DFT results

ScTaP2Cl2 (P2/m, #10) was studied in PBE+D3(BJ), where its formation enthalpy equals -0.78 eV atom⁻¹.

Ag14Mn2O9 (P3, #143) was studied in PBE+U, where its formation enthalpy equals -0.50 eV atom⁻¹.

Within PW91, cubic strontium ferrate(IV) (FM ordering) (remark: doubtful: it includes the strain energy of another functional's geometry) is found to have a formation enthalpy of -2.02 eV atom⁻¹.

MnHg2Ge2 (Fmmm, #69) was studied in DFT (PBE) (remark: not the ground state; doubtful: it includes the strain energy of another functional's geometry), where its formation enthalpy equals 0.14 eV atom⁻¹.

Li2Au3F6 (C2/m, #12) was studied in SevenNet-0 (machine-learned potential), where its formation enthalpy equals -1.36 eV atom⁻¹.

Within DFT (PBE), GaAlO3 (Pm-3m, #221) is found to have a formation enthalpy of -1.56 eV atom⁻¹.

Ga7P6As (Imm2) was studied in DFT (PBE), where its formation enthalpy equals -0.41 eV atom⁻¹.

TaNbO5 (I4mm, #107) was studied in DFT (PBEsol), where its formation enthalpy equals -2.64 eV atom⁻¹.

Within PBE+D3(BJ), tungsten diphosphide (I4/mmm, #139) is found to have a formation enthalpy of -0.14 eV atom⁻¹.

K3LuI6 (Fm-3m, #225) was studied in DFT (PBE), where its formation enthalpy equals -1.48 eV atom⁻¹.

sulvanite copper niobium sulfide (P-43m, #215) was studied in DFT (PBEsol), where its formation enthalpy equals -0.63 eV atom⁻¹.

ordered Na0.5Li0.5NbO3 (R3, #146) was studied in DFT (PBE) (remark: doubtful: it includes the strain energy of another functional's geometry), where its formation enthalpy equals -2.43 eV atom⁻¹.

Within DFT (PBE), NaAl2P (P6_222, #180) is found to have a formation enthalpy of -0.08 eV atom⁻¹.

Pd2InBi (Pmn21) was studied in DFT (r2SCAN), where its formation enthalpy equals -0.39 eV atom⁻¹.

GeBiGaSe4 (I-4m2) was studied in DFT (PBE), where its formation enthalpy equals -0.20 eV atom⁻¹.

Within PBEsol+D3, K2Li2OI2 (I4/mmm, #139) is found to have a formation enthalpy of -1.64 eV atom⁻¹.

ordered In0.75Al0.25As0.5P0.5 (Amm2, #38) was studied in PBEsol+D3 (remark: doubtful: it includes the strain energy of another functional's geometry), where its formation enthalpy equals -0.25 eV atom⁻¹.

When GaP (F-43m) is measured, the formation enthalpy is -102.5 kJ/mol (cubic, 298 K). zinc-blende gallium monophosphide (F-43m, #216) was studied in SCAN, where its formation enthalpy equals -0.46 eV atom⁻¹.

Within DFT (PBE), NbWO5 (Amm2, #38) is found to have a formation enthalpy of -2.36 eV atom⁻¹.

Within DFT (PBE), RuMnPtNi (Pmmm) is found to have a formation enthalpy of -0.10 eV atom⁻¹.

ordered PbHf0.5Zr0.5O3 (P4/mmm, #123) was studied in DFT (PBEsol), where its formation enthalpy equals -2.58 eV atom⁻¹.

Within DFT (PBE), Li2SrGa2 (I4/mmm, #139) is found to have a formation enthalpy of -0.34 eV atom⁻¹.

Within DFT (PBE), BaZrSe3 (P63/mmc) (remark: doubtful: it includes the strain energy of another functional's geometry) is found to have a formation enthalpy of -1.60 eV atom⁻¹.

CuAl3 (C2/m, #12) was studied in PET-OMAD-S (machine-learned potential), where its formation enthalpy equals -0.04 eV atom⁻¹.

Within PET-MAD-S 1.6+D3(BJ) (machine-learned potential), BiTeF (P6_3mc, #186) is found to have a formation enthalpy of -1.23 eV atom⁻¹.

CaCo2S4 (Fd-3m, #227) was studied in DFT (PBEsol), where its formation enthalpy equals -0.77 eV atom⁻¹.

Within DFT (PBEsol), SnGePb12 (R3m) is found to have a formation enthalpy of 0.30 eV atom⁻¹.

AuGaSeTe (I2_12_12_1, #24) was studied in DFT (r2SCAN), where its formation enthalpy equals -0.31 eV atom⁻¹.

Within DFT (PBEsol), ordered CdS0.75Se0.25 (P3m1, #156) is found to have a formation enthalpy of -0.62 eV atom⁻¹.

As measured, TiC (Fm-3m) has a formation enthalpy of -0.9561 eV/atom (298 K). zinc-blende titanium(IV) carbide (F-43m, #216) was studied in revPBE (remark: doubtful: it includes the strain energy of another functional's geometry), where its formation enthalpy equals -0.23 eV atom⁻¹.

BaCrSTe (Pmm2, #25) was studied in DFT (r2SCAN) (remark: doubtful: it includes the strain energy of another functional's geometry), where its formation enthalpy equals -1.33 eV atom⁻¹.

ordered InSb0.8As0.2 (R3m, #160) was studied in SevenNet-l3i5 (machine-learned potential), where its formation enthalpy equals -0.13 eV atom⁻¹.